{"formula": "Fr3LaF6", "sg": "C2/m, No. 12", "xc": "r2SCAN shifted to the HSE06 gap + SOC", "direct absorption onset at α = 1 μm⁻¹ [eV]": 7.49, "computed excess of the optical onset over the energy gap [eV]": 0.67, "direct absorption onset at α = 10 μm⁻¹ [eV]": 8.39, "α at 589 nm (direct transitions only) [per μm]": 0.00, "ideal solar cell efficiency η (thickness L = 0.5 μm, direct absorption) [%]": 0.0}